Sr₂PtAu [P2₁/m, #11]
functional: DFT (r2SCAN)
bulk resistivity times mean free path along the axis where the product is largest: 36.6 ×10⁻¹⁶ Ω m²

Mn₅Ru₃ [Pmmm, #47]
functional: DFT (r2SCAN)
bulk resistivity times mean free path along the axis where the product is largest: 17.1 ×10⁻¹⁶ Ω m²
current spin polarisation P: 28 %

Sr4YMg5 [P4/mmm]
functional: DFT (r2SCAN)
bulk resistivity times mean free path along the axis where the product is largest: 22.2 ×10⁻¹⁶ Ω m²
current spin polarisation P: -4 %

LaSc₂Ge₄ [Immm, #71]
functional: DFT (r2SCAN)
bulk resistivity times mean free path along the axis where the product is largest: 52.0 ×10⁻¹⁶ Ω m²

NbFeB₄ [P6/mmm, #191]
functional: DFT (r2SCAN)
bulk resistivity times mean free path along the axis where the product is largest: 18.8 ×10⁻¹⁶ Ω m²

La2RhPt7P [Amm2]
functional: DFT (r2SCAN)
bulk resistivity times mean free path along the axis where the product is largest: 31.5 ×10⁻¹⁶ Ω m²

CoRhSb₂ [Pmma, #51]
functional: DFT (r2SCAN)
bulk resistivity times mean free path along the axis where the product is largest: 19.3 ×10⁻¹⁶ Ω m²

Zr₂TaMo₃ [R3̄m, #166]
functional: DFT (r2SCAN)
bulk resistivity times mean free path along the axis where the product is largest: 15.8 ×10⁻¹⁶ Ω m²

Sc₈CuAg₂ [C2/m, #12]
functional: DFT (r2SCAN)
bulk resistivity times mean free path along the axis where the product is largest: 71.5 ×10⁻¹⁶ Ω m²

VRh₃ [Pmmn, #59]
functional: DFT (r2SCAN)
bulk resistivity times mean free path along the axis where the product is largest: 13.2 ×10⁻¹⁶ Ω m²

Mg₁₄GaSb [Amm2, #38]
functional: DFT (r2SCAN)
bulk resistivity times mean free path along the axis where the product is largest: 18.0 ×10⁻¹⁶ Ω m²

Fe₂Co₂Al₇ [C2/m, #12]
functional: DFT (r2SCAN)
bulk resistivity times mean free path along the axis where the product is largest: 31.4 ×10⁻¹⁶ Ω m²
current spin polarisation P: 95 %

Y₄MgRuZn₂ [R3̄m, #166]
functional: DFT (r2SCAN)
bulk resistivity times mean free path along the axis where the product is largest: 35.1 ×10⁻¹⁶ Ω m²

BaInSb [Pnma, #62]
functional: r2SCAN+rVV10
bulk resistivity times mean free path along the axis where the product is largest: 502 ×10⁻¹⁶ Ω m²

Ba₃Pt₂Zn₉ [Immm, #71]
functional: DFT (r2SCAN)
bulk resistivity times mean free path along the axis where the product is largest: 29.0 ×10⁻¹⁶ Ω m²

CoNiPd14 [Amm2]
functional: DFT (r2SCAN)
bulk resistivity times mean free path along the axis where the product is largest: 13.7 ×10⁻¹⁶ Ω m²
current spin polarisation P: 31 %

Zr₃GaP [Cmcm, #63]
functional: DFT (r2SCAN)
bulk resistivity times mean free path along the axis where the product is largest: 46.8 ×10⁻¹⁶ Ω m²

LaTc₂Si₂B [P4/mmm, #123]
functional: DFT (r2SCAN)
bulk resistivity times mean free path along the axis where the product is largest: 55.7 ×10⁻¹⁶ Ω m²

ZrPtCuSi₂ [I4̄m2, #119]
functional: DFT (r2SCAN)
bulk resistivity times mean free path along the axis where the product is largest: 19.1 ×10⁻¹⁶ Ω m²

Ni2AlSi [P21]
functional: DFT (r2SCAN)
bulk resistivity times mean free path along the axis where the product is largest: 16.6 ×10⁻¹⁶ Ω m²

ScNiRh4Ga2 [P4/mmm]
functional: DFT (r2SCAN)
bulk resistivity times mean free path along the axis where the product is largest: 84.4 ×10⁻¹⁶ Ω m²

SrIr₂Si₂ [P4/nmm, #129]
functional: DFT (r2SCAN)
bulk resistivity times mean free path along the axis where the product is largest: 58.9 ×10⁻¹⁶ Ω m²

MgTi₂NiPt₂Zn₂ [P4̄m2, #115]
functional: DFT (r2SCAN)
bulk resistivity times mean free path along the axis where the product is largest: 62.3 ×10⁻¹⁶ Ω m²

Ag₅Au [Cmmm, #65]
functional: DFT (r2SCAN)
bulk resistivity times mean free path along the axis where the product is largest: 10.5 ×10⁻¹⁶ Ω m²

SrHg₂In₂ [I4/mmm, #139]
functional: DFT (r2SCAN)
bulk resistivity times mean free path along the axis where the product is largest: 18.8 ×10⁻¹⁶ Ω m²

Cu4AuZn3 [Pmma]
functional: DFT (r2SCAN)
bulk resistivity times mean free path along the axis where the product is largest: 10.4 ×10⁻¹⁶ Ω m²

Sr6SnGe2 [Immm]
functional: DFT (r2SCAN)
bulk resistivity times mean free path along the axis where the product is largest: 295 ×10⁻¹⁶ Ω m²
current spin polarisation P: -7 %

Cr₂Te₂BrCl [Pmm2, #25]
functional: r2SCAN+rVV10
bulk resistivity times mean free path along the axis where the product is largest: 968 ×10⁻¹⁶ Ω m²
current spin polarisation P: -7 %

Y₃Cu₄Al₂ [C2/m, #12]
functional: DFT (r2SCAN)
bulk resistivity times mean free path along the axis where the product is largest: 23.9 ×10⁻¹⁶ Ω m²

TaVGe [P4/nmm]
functional: DFT (r2SCAN)
bulk resistivity times mean free path along the axis where the product is largest: 17.8 ×10⁻¹⁶ Ω m²

Mg2AgAu4Sn [R-3m]
functional: DFT (r2SCAN)
bulk resistivity times mean free path along the axis where the product is largest: 12.7 ×10⁻¹⁶ Ω m²

Zr₃Fe₅Co₃Al [R3m, #160]
functional: DFT (r2SCAN)
bulk resistivity times mean free path along the axis where the product is largest: 19.6 ×10⁻¹⁶ Ω m²
current spin polarisation P: 59 %